Q: What does HSE06 ΔSCF on r2SCAN+rVV10 geometries give for a surface Ge atom (bonded to H and 3 Ge; 0.4 Å below the adsorbate-free surface's top heavy atom) beside the adsorbed product of the step NH3 → NH2* + H* (NH3 dissociates at a bond to H) on bare Ge(100), with buckled dimers (p(2×2)) (coverage 0.78 per nm²) (remark: a 3p hole stands in for the 3d one; the product may have lower forms)?
A: The BE(Ge 3d5/2) relative to E_vac of the surface prior to adsorption (single-line experimental calibration) is 33.98 eV and the Ge 3d5/2 chemical shift referenced to the substrate's own Ge 3d5/2 line is 0.16 eV.

Task: estimate the PBEsol on r2SCAN geometries result for dissolved Ge in VN (space group P-6m2) (rich limits set by the pure elements or spontaneous vacancies, ignoring other compounds) (remark: the same calculation in r2SCAN missed its lab check; this route is in doubt).
Answer: equilibrium activation energy Q for diffusion via V vacancies in the V-rich limit, measured from its lowest-energy site 7.65 eV, equilibrium activation energy for diffusion by the N vacancy mechanism, relative to its most stable site (V-rich limit) 4.31 eV, equilibrium activation energy for diffusion by the V vacancy mechanism, relative to its most stable site (N-rich limit) 4.42 eV and Q (V_N mechanism, equilibrium, N-rich, from the most stable site) 12.11 eV

Task: estimate the hybrid DFT (HSE06) result for an O vacancy with 2 N in place of 2 O beside it near the interface of Al2O3 on cation-terminated In0.5Ga0.5As(001) (0.1 Å into the In0.5Ga0.5As from interface 1, the upper cation-terminated (001) face of In0.5Ga0.5As against Al2O3) (remark: one site in one model; shallow levels aren't counted).
Answer: q (E_VBM ≤ E_F ≤ E_CBM, In0.5Ga0.5As) 0.00 e

Task: estimate the PBE0-D3(BJ)/SMD//B3LYP-D4 result for the aqueous cleavage of the Mo-O bond of MoO2(OH)-OMoO2OH (a cluster model of MoO3) by F⁻ (6 further explicit waters, etchant at 1 mol/L, a path on which the metal first binds the new group) (remark: this method missed its lab check; the change with temperature is unreliable; rough, as its top isn't a saddle; the metal has fewer neighbors than in many solids, so may react far more easily than its film; the metal may hold too few waters; ωB97M-V's barriers on metals are below measured ones; forms with a further bridge, which can be much lower, were left out).
Answer: log10 of the Eyring rate constant per bond (s⁻¹) at 80 °C and 1 M etchant 8.3